{"compound": "tetragonal HfO2 (P42/nmc)", "system": "epitaxially strained to the (101) plane of the polar phase at 0% biaxial strain, in its own lowest-energy orientation", "method": "PBEsol", "remark": "not checked against measurements", "calculated band gap [eV]": 4.57}
{"compound": "wurtzite Al0.67Sc0.33N with 16.7% Ga on the cation sublattice", "system": "(0001)-oriented film at +3% epitaxial strain, biaxial, one Al24Sc16Ga8N48 special quasirandom structure, uniform switching through the hexagonal layered (h-BN-type) phase", "method": "PBEsol", "remark": "not checked against measurements", "switching barrier [meV per formula unit]": 77.5, "energy of the reversed state relative to the start, with the dopants left in place [meV per formula unit]": 2.9}
{"compound": "wurtzite GaN with Nd on 16.7% of the cation sites", "system": "stress-free, one quasi-random Ga40Nd8N48 cell, single domain", "method": "r²SCAN", "remark": "not checked against measurements", "elastic constant C11 [GPa]": 271, "elastic constant C12 [GPa]": 124, "elastic constant C13 [GPa]": 104, "elastic constant C33 [GPa]": 288, "elastic constant C44 [GPa]": 70}
{"compound": "one H2 molecule on free-standing graphene with a divacancy", "system": "at the transition state for passing through", "method": "r2SCAN+rVV10", "remark": "the molecule can also react with the sheet", "harmonic wavenumber of the guest with the sheet held still (highest mode) [cm-1]": 4678, "harmonic wavenumber of the guest with the sheet held still (2nd highest mode) [cm-1]": 1856, "harmonic wavenumber of the guest with the sheet held still (3rd highest mode) [cm-1]": 1162, "harmonic wavenumber of the guest with the sheet held still (4th highest mode) [cm-1]": 1066, "harmonic wavenumber of the guest with the sheet held still (5th highest mode) [cm-1]": 855, "imaginary wavenumber along the path with the sheet held still [cm-1]": 1002}
{"compound": "dissociative electron capture by gaseous AsF2Br to give AsF2 + Br⁻", "method": "r2SCAN-D4//ωB97X-D3(BJ)", "remark": "not checked against measurements", "thermochemical threshold energy at 0 K [eV]": -0.37}
{"compound": "InGaZnO4 with an amorphous structure", "system": "Ga atom (with a share of the trapped electrons; neighbours O at 1.93, 1.94 and 2.05 Å; nearest metal Zn at 2.70 Å; 1.95 Å from the defect) at an O vacancy holding one H (charge -1; as H on metal; the missing O was bonded to 1 In, 2 Ga and 1 Zn; nearest metals Ga at 2.0 Å, Zn at 2.0 Å, Ga at 2.2 Å, In at 2.4 Å and Zn at 3.3 Å)", "method": "r²SCAN", "remark": "such values missed their lab check; a learned potential made the glass; it may ionize in a larger cell; metals trap two of the electrons, and in HSE06 such forms are almost never as stable as charge +1", "quadrupole coupling C_Q of ⁷¹Ga [MHz]": 29.9, "field-gradient asymmetry η": 0.35}
{"compound": "gas-phase bond fission of CH2FCH2 yielding C2H4 + F", "system": "parent molecule: 2-fluoroethyl radical", "method": "ωB97M-V//ωB97X-D3(BJ)", "remark": "not checked against measurements", "bond dissociation energy at 0 K [eV]": 2.02}
{"compound": "reaction CHNH2* → CHNH* + H* on Ru/Si-terminated CsCl-type RuSi(110)", "method": "harmonic transition-state theory on r2SCAN+rVV10//rev-vdW-DF2", "remark": "the same calculation in rev-vdW-DF2 missed its lab check on barriers", "log10 of the forward rate constant in s⁻¹ (200 °C)": 1.8, "log10 of the forward rate constant in s⁻¹ (300 °C)": 3.7, "log10 of the forward rate constant in s⁻¹ (400 °C)": 5.1, "log10 of the backward rate constant in s⁻¹ (300 °C, per site at unit coverages)": 4.5}
{"compound": "Ba1 Si1", "space_group": "Cmcm, No. 63", "system": "r2SCAN-optimized geometry with lattice parameters c < a < b", "method": "PBEsol + Boltzmann transport with a constant mean free path", "remark": "not checked against measurements", "transverse orbital magnetoresistance Δρ/ρ (averaged over three axes, with field times mean free path at 100 T nm) [%]": 1.9, "transverse orbital magnetoresistance Δρ/ρ (averaged over three axes, with field times mean free path at 1000 T nm) [%]": 84, "longitudinal orbital magnetoresistance Δρ/ρ (averaged over three axes, with field times mean free path at 100 T nm) [%]": 0.36, "longitudinal orbital magnetoresistance Δρ/ρ (averaged over three axes, with field times mean free path at 1000 T nm) [%]": 5.4}
{"compound": "SiH2F2 adsorbed on Ni/Si-terminated NiSi(010) (axes b < a < c)", "method": "detailed balance with unit sticking on r2SCAN+rVV10//rev-vdW-DF2", "remark": "the same calculation in rev-vdW-DF2 missed its lab check on binding energies", "log10 of the desorption rate constant in s⁻¹ (200 °C)": 5.8, "log10 of the desorption rate constant in s⁻¹ (300 °C)": 7.7, "log10 of the desorption rate constant in s⁻¹ (400 °C)": 9.0}
{"compound": "H interstitial in amorphous Ga-Zn-O (Ga:Zn = 2:1)", "system": "realization no. 6 of the 168-atom cell", "method": "DD-PBE0 + transition-state theory with r2SCAN prefactors", "remark": "a learned potential made the glass; the activation energy is too high, to judge by measurements", "log10 of the defect's diffusivity in cm²/s (at 100 °C, Fermi level at the conduction band minimum, with trapping at charge -1)": -28.6, "log10 of the defect's diffusivity in cm²/s (at 200 °C, Fermi level at the conduction band minimum, with trapping at charge -1)": -22.7, "log10 of the defect's diffusivity in cm²/s (at 300 °C, Fermi level at the conduction band minimum, with trapping at charge -1)": -18.9, "log10 of the defect's diffusivity in cm²/s (at 400 °C, Fermi level at the conduction band minimum, with trapping at charge -1)": -16.3}
{"compound": "Mo5 Si3", "space_group": "I4/mcm, No. 140", "system": "(101) surface plane, outer planes as cut: Si/Mo/Mo/Si at depths of 0.0/0.4/1.1/1.5 Å, axes: 9.7 × 9.7 × 4.9 Å", "method": "rev-vdW-DF2", "remark": "not checked against measurements", "surface energy (at mid-range chemical potentials) [J/m2]": 2.61, "surface energy (Si-poor limit) [J/m2]": 2.62, "surface energy (Si-rich limit) [J/m2]": 2.60}
{"compound": "bare Ir(111)", "system": "Se atom (bonded to 3 Ir of the surface) of reacted H2Se (split into Se (on Ir) and 2 × H (on Ir)), coverage 0.98 per nm²", "method": "RPBE ΔSCF on r2SCAN+rVV10 geometries", "remark": "its lab check passed, but had no case like this; its calibration, in a metal, may not carry over; other products may be lower", "core-level Se 3d5/2 binding energy (from the Fermi level, calibrated to one measured line) [eV]": 54.33}
{"compound": "Si(100)-(2×1), with one H on each dimer atom", "system": "BCl3 adsorbed, 1.18 nm² cell, gas at 10 Pa", "method": "transition-state theory on rev-vdW-DF2//r2SCAN+rVV10", "remark": "not checked against measurements", "log10 of the equilibrium fractional coverage by the intact molecule, ignoring reactions (250 °C)": -9.6}
{"compound": "N1 Ta1", "space_group": "P-6m2, No. 187", "system": "helium trapped by the tantalum vacancy, helium with 6 N and 8 Ta in its coordination shell", "method": "r2SCAN+rVV10 on rescaled r2SCAN geometries", "remark": "not checked against measurements", "binding energy of interstitial He to the vacancy (positive if they attract, without zero-point energy) [eV]": 4.12, "binding energy of interstitial He to the vacancy (positive if they attract, with zero-point energy from r2SCAN) [eV]": 4.19}
{"compound": "gas-phase F-loss channel [SiOF(OH)]⁺ → [SiO(OH)]⁺ + F", "method": "ωB97M-V//ωB97X-D3(BJ)", "remark": "not checked against measurements", "dissociation energy at 0 K [eV]": 4.50}
{"compound": "the gas-phase reaction CoCl2(C2H4) → CoCl2 + C2H4", "method": "r2SCAN-D4//PBE0-D3(BJ)", "remark": "this method missed its lab check", "bond dissociation enthalpy at 298 K [kJ/mol]": 72.2}
{"compound": "aqueous protolytic equilibrium [MoF(H2O)5]²⁺ ⇄ [MoF(OH)(H2O)4]⁺ + H⁺", "method": "ωB97M-V/SMD//B3LYP-D4 with no outer waters and a literature proton hydration energy", "remark": "this method missed its lab check; the method's mean absolute error on like measurements is 4.1 log units", "pKa at 25 °C": 1.0, "standard Gibbs energy of reaction at 25 °C [kJ/mol]": 5.8}
{"compound": "gaseous Al(OSiH2OSiH2OSiH2OSiH2CH3)(CH3CH(CH3)O)(CH3)", "method": "ωB97X-D3(BJ)", "dipole moment [D]": 1.91}
{"compound": "short-circuited TiN(111)/AlN(0001)/TiN(111) capacitor with a wurtzite film and Ti-terminated electrodes", "system": "6 cation layers thick, rock-salt TiN strained to match the film, abrupt interfaces, single domain", "method": "PBEsol on r2SCAN+rVV10 geometries", "remark": "not checked against measurements; the film is so thin that its interfaces distort its middle; sensitive to spin", "out-of-plane electric field in the film (negative if it opposes the polarization) [MV/cm]": 1.8}
{"compound": "the second transition state in the aqueous cleavage of the Ti-N bond of Ti(OH)3-NHTi(OH)3 (a cluster model of the oxidised surface of a nitride of Ti) by H2PO4⁻", "system": "3 further explicit waters, etchant at 1 mol/L, a path on which the metal first binds the new group; at this point: Ti-N breaks", "method": "ωB97M-V/SMD//B3LYP-D4", "Ti-N Wiberg bond order (bond to the leaving group)": 0.04, "intrinsic atomic orbital charge on the central Ti [e]": 1.52, "intrinsic atomic orbital charge on the leaving N [e]": -0.91}
{"compound": "Ru", "space_group": "P6_3/mmc, No. 194", "system": "(11-22)[11-2-3] shear loading, all other σij = 0", "method": "RPBE", "true shear stress (at 1.4% shear strain) [GPa]": 2.74, "true shear stress (at 3.5% shear strain) [GPa]": 6.77, "true shear stress (at 7% shear strain) [GPa]": 12.9, "true shear stress (at 10.5% shear strain) [GPa]": 17.7, "true shear stress (at 14% shear strain) [GPa]": 20.7, "true shear stress (at 17.5% shear strain) [GPa]": 21.3}
{"compound": "substitutional chlorine impurity (Cl_O) in an amorphous oxide of Ga and Zn in the atomic ratio 1:5", "system": "n-type limit (EF at the CBM), ½Cl2 and ½O2 reservoirs, O site with pre-defect bonds to Zn of 1.90, 1.95, 1.99 and 2.06 Å", "method": "r²SCAN", "remark": "a learned potential made the glass; not checked against measurements; one site in one model; in a larger cell the conduction band may take its electrons; includes a lasting rearrangement of the glass", "formation energy (charge -1) [eV]": 2.86}
{"compound": "tetragonal (P42/nmc) HfO2 with Ba on 3.12% of the cation sites and compensating vacancies on 1.56% of the O sites", "system": "clamped to the polar phase's (111) plane at +1% biaxial strain, in its own lowest orientation, one quasi-random Hf31BaO63 cell", "method": "r2SCAN+rVV10", "remark": "the tetragonal cell is distorted, and is tetragonal only on average", "volume per cation site [Å³]": 33.50, "mean in-plane stress (positive if tensile) [GPa]": 2.3}
{"compound": "surface reaction MoN(CO)2(ads) → Mo(CO)2(ads) + N(ads) on the Mo/N termination of β-Mo2N(001)", "method": "r2SCAN+rVV10//rev-vdW-DF2", "remark": "the same calculation in rev-vdW-DF2 missed its lab check; the barrier may be far too high, as the path may not begin at the reactant's lowest pose", "activation barrier from the adsorbed reactant [eV]": 0.88}
{"compound": "extra Al atom in hydrogenated amorphous silicon carbide (SiC:H) with 42% H", "system": "q = 0 e, averaged over the simulation cells", "method": "r²SCAN", "remark": "the glass is a bond-switching model", "net spin moment (at the transition state of migration) [μB]": 1, "distance from Al to its nearest atom (at the transition state of migration) [Å]": 1.77, "strain energy of the glass (at the transition state of migration) [eV]": 3.92}
{"compound": "gas-phase H-loss channel [CF3SH]⁺ → [CF3S]⁺ (isomerized) + H", "system": "parent molecule: trifluoromethanethiol", "method": "ωB97M-V//ωB97X-D3(BJ)", "remark": "not checked against measurements", "dissociation energy at 0 K [eV]": 2.51}
{"compound": "bare Mo(110)", "system": "Cl atom (in ClSi; bonded to Si; one of 2 alike) of reacted Si2Cl6 (split into 2 × ClSi (on Mo) and 4 × Cl (on Mo)), coverage 0.89 per nm²", "method": "r2SCAN ΔSCF on r2SCAN+rVV10 geometries", "remark": "not checked against measurements; other products may be lower", "core-level Cl 2p3/2 binding-energy shift (relative to Cl bonded to Si in gaseous Si2Cl6, after adding the adsorbate-free surface's work function) [eV]": -2.83, "initial-state part of the Cl 2p3/2 shift (relative to Cl bonded to Si in gaseous Si2Cl6, after adding the adsorbate-free surface's work function) [eV]": -0.52, "final-state (screening) part of the Cl 2p3/2 shift (relative to Cl bonded to Si in gaseous Si2Cl6, after adding the adsorbate-free surface's work function) [eV]": -2.31}
{"compound": "bare W(110)", "system": "surface W atom (bonded to H and 10 W, and to C of the adsorbate; level with the adsorbate-free surface's top heavy atom; one of 2 alike) beside the adsorbed product of the step SiMe3* → SiMe2* + Me* (earlier: SiMe3(NMe2) dissociates at its bond to NMe2), coverage 0.88 per nm²", "method": "r2SCAN on r2SCAN+rVV10 geometries", "remark": "the product may have lower forms", "Bader charge of W (ground state) [e]": 0.11, "Bader charge of W (with the core hole, counting its charge) [e]": -0.46, "range of the initial-state W 4f7/2 shifts over the like atoms (highest less lowest) [eV]": 0.15}
{"compound": "gas-phase protolysis IrCp(CO)2 + HCl → IrCl(CO)2 + CpH", "method": "transition-state theory with Eckart tunneling on PBE0-D3(BJ)//ωB97X-D3(BJ)", "remark": "the same calculation in ωB97M-V missed its lab check on rates; a lower saddle may exist", "log10 of the rate constant in cm³ molecule⁻¹ s⁻¹ (100 °C, high-pressure limit)": -30.5, "log10 of the rate constant in cm³ molecule⁻¹ s⁻¹ (200 °C, high-pressure limit)": -26.9, "log10 of the rate constant in cm³ molecule⁻¹ s⁻¹ (300 °C, high-pressure limit)": -24.5, "log10 of the rate constant in cm³ molecule⁻¹ s⁻¹ (400 °C, high-pressure limit)": -22.9}
{"compound": "a-WO3 with 4.1 OH/nm² (W native oxide model)", "system": "MoO2Cl2 adsorbed on a full inhibitor layer of ethanol (bound by EtOH + OH* → C2H5O* + H2O; 3.4 per nm²), 1.46 nm² of surface per supercell", "method": "transition-state theory on optB88-vdW//r2SCAN+rVV10", "remark": "not checked against measurements; one patch of a glass that a learned potential made; with estimated vibrations", "Arrhenius activation energy of molecular desorption (400 °C) [eV]": 0.79, "log10 of the rate constant of molecular desorption in s⁻¹ (250 °C)": 9.5, "log10 of the rate constant of molecular desorption in s⁻¹ (400 °C)": 11.2, "log10 of the rate constant of molecular desorption in s⁻¹ (550 °C)": 12.3}
{"compound": "O-decorated Σ3(112)/[1-10] STGB in fcc-Cu", "system": "segregant areal density 1.6 nm^-2", "method": "RPBE", "remark": "the same calculation in r2SCAN missed its lab check", "segregation energy from its most stable site in bulk Cu (negative if bound) (most stable site) [eV]": -0.66}